Simulation summary

BiSeCl in Pnma; WC; conduction-band effective mass 0.36 m_0
BaRa2Al3Si3H3 in R3; DFT (r2SCAN); conduction-band effective mass 0.31 m_0
Cs4K4Te3Se in I4mm; DFT (r2SCAN); conduction-band effective mass 0.28 m_0
HfSSe in C2/c, sheet, 1 layer; HSE06+D3 (remark: doubtful); conduction-band effective mass 0.38 m_0
MgCdZn2Te4 in P3m1; DFT (r2SCAN); conduction-band effective mass 0.13 m_0
CsNa5Bi2 in P3m1; TASK; conduction-band effective mass 0.18 m_0
ordered Sr0.5Ca0.5I2 in P2/m; rVV10 (remark: doubtful); conduction-band effective mass 0.64 m_0
Pb2HgF6 in Immm; HISS+SOC; conduction-band effective mass 0.99 m_0
Bi4Y3InO12 in P1; DFT (r2SCAN); conduction-band effective mass 1.38 m_0
In3Ga3STe5 in Cm, ultrathin sheet, 1-layer-thick film; rVV10; conduction-band effective mass 0.29 m_0
Ba2Cu2Cd2S5 in C2/m; r2SCAN+SOC; conduction-band effective mass 0.27 m_0
Cd3ZnS2Te2 in P3m1; N12-SX; conduction-band effective mass 0.16 m_0